DFT results

formula  symmetry  theory  remark  result
holmium silver selenide (HoAgSe2)  I41md  hybrid DFT (HSE06)  4f levels left out  calculated direct band gap 2.54 eV
TlIn4I5  R-3m  hybrid DFT (HSE06)  -  calculated direct band gap 1.68 eV; calculated E_gap with SO coupling 1.58 eV; calculated lowest direct bandgap including spin-orbit interaction 1.58 eV